DFT results

Crystal, Case, Method, Remark, Thermochemical reaction threshold ΔE(0 K) [eV]
gas-phase electron-impact dissociative ionization e + Fe(C₄H₆)(CO) → Fe(C₄H₆)⁺ + CO + 2e, ligand: butadiene, r2SCAN-D4//ωB97X-D3(BJ), not checked against measurements, 8.80
gas-phase dissociative electron attachment e⁻ + Rh(PMe3) → Rh⁻ + PMe3, -, B2GP-PLYP-D3(BJ)//ωB97X-D3(BJ), not checked against measurements; an atom's spin-orbit lowering may be too small, 1.46
gas-phase negative ion formation via e⁻ + POCl₂ → PCl₂⁻ + O, -, r2SCAN-D4//ωB97X-D3(BJ), not checked against measurements, 3.60
the gas-phase dissociative ionization e⁻ + ZrCl(OEt) → Zr(OEt)⁺ + Cl + 2 e⁻, -, PBE0-D3(BJ)//ωB97X-D3(BJ), not checked against measurements; a ground state's spin is unsure, 11.02
gas-phase dissociative ionization e⁻ + Hf(OMe)4(AsH3) → Hf(OMe)4 + AsH3⁺ + 2 e⁻, -, r2SCAN-D4//ωB97X-D3(BJ), not checked against measurements, 9.79
the gas-phase ion-pair formation e⁻ + VOF → VO⁺ + F⁻ + e⁻, -, ωB97M-V//ωB97X-D3(BJ), not checked against measurements, 9.65
electron-induced heterolytic cleavage CrO₂H₂ → Cr(O)H₂⁺ + O⁻ with isomerization of the cation in the gas phase, -, ωB97M-V//ωB97X-D3(BJ), "not checked against measurements; unsure, as CCSD(T) disagrees; the double hybrid and the other functionals disagree", 10.97
"F⁻ formation from gaseous AsF₄ by electron-induced ion-pair dissociation, leaving AsF₃⁺", -, r2SCAN-D4//ωB97X-D3(BJ), not checked against measurements, 10.54
gas-phase dissociative ionization e⁻ + SnH3(iPr) → SnH2(iPr)⁺ + H + 2 e⁻, -, ωB97M-V//ωB97X-D3(BJ), not checked against measurements, 10.11
gas-phase negative ion formation via e⁻ + CFClBr → CClBr⁻ + F, -, PBE0-D3(BJ)//ωB97X-D3(BJ), not checked against measurements, 2.49
the gas-phase dissociative electron attachment e⁻ + nBuSH → nPr⁻ + CH2SH, parent molecule: 1-butanethiol, PBE0-D3(BJ)//ωB97X-D3(BJ), not checked against measurements, 3.55
the gas-phase dissociative electron attachment e⁻ + GaOBr → GaBr⁻ + O, -, ωB97M-V//ωB97X-D3(BJ), not checked against measurements, 2.65